Calculated properties

## gas-phase reaction InMe2(OtBu) → InMe2 + OtBu
a collision-limit estimate on ωB97M(2)//PBE0-D3(BJ) results
remark: not checked against measurements
log10 of an upper bound on the high-pressure rate constant in s⁻¹ (200 °C): -18.8
log10 of an upper bound on the high-pressure rate constant in s⁻¹ (300 °C): -12.1
log10 of an upper bound on the high-pressure rate constant in s⁻¹ (400 °C): -7.4